DFT results

| formula | space group | theory | refractive index at long wavelengths | electronic permittivity | refractive index at 589 nm | birefringence at long wavelengths | birefringence at 589 nm | onset of direct absorption at 1 per μm [eV] |
|---|---|---|---|---|---|---|---|---|
| Zn3AsP | P21/m | r²SCAN shifted to the HSE06 gap | 3.71 | 13.7 | 4.14 | 0.372 | 0.812 | 0.47 |